Simulation summary

| Formula | Symmetry | Method | Result |
|---|---|---|---|
| ScMnCu4Ga2 | #123 | r²SCAN | colour CIELAB (L*) 75; colour CIELAB (a*) 4; colour CIELAB (b*) 7; colour CIELAB (C*) 9 |
| Ra4CoRe2O12 | #166 | HSE06 | calculated least direct gap 2.78 eV; calculated band gap with spin-orbit coupling 2.74 eV |